First-principles data

[r2SCAN+rVV10] Re(0001) on a Ta-terminated TaN(0001) (ε-TaN type) substrate: interfacial cleavage energy = 6.04 J/m^2, effective work of adhesion min(W_sep, 2γ_metal) = 6.04 J/m^2, Young contact angle θY = 27.9 deg, interfacial separation = 2.11 Å
[r2SCAN+rVV10] cubic TiCoSb(110)/cubic Cs2PtCl6(110): work of separation (WoS) = 1.29 J/m^2, shortest film–substrate distance = 2.29 Å, dipole-induced potential shift at the interface = -0.919 eV
[r2SCAN+rVV10] P63/mmc C(0001) on Pm-3m K3OI(100): shortest film–substrate distance = 3.13 Å, dipole-induced potential shift at the interface = 2.07 eV
[r2SCAN+rVV10 with HSE06 band edges] cubic Mg2Si(111)/cubic Li2S(110) heterojunction, coincidence cell 2: valence band offset of the film with respect to the substrate = 2.57 eV, conduction band offset of the film with respect to the substrate = -1.22 eV
[GGA-PBEsol] Ti3P (Pnma), (010) surface: surface energy per unit area = 2.29 J/m^2
[r2SCAN+rVV10] F-43m ZnS(110) on I-42m Cu2CdSnS4(001): work of separation (WoS) = 0.336 J/m^2, shortest film–substrate distance = 2.38 Å, dipole-induced potential shift at the interface = -0.415 eV
[r2SCAN+rVV10 with HSE06 band edges] hexagonal NbN(10-10) on a cubic Li2Se(110) substrate (remark: this method failed a lab check: a barrier's change between two metals on one substrate): Ec − EF at the interface = 2.78 eV, EF − Ev at the interface = 0.894 eV
[r²SCAN] HgZnSnO4 (P4122), (001) surface: E_vac − E_VBM = 6.15 eV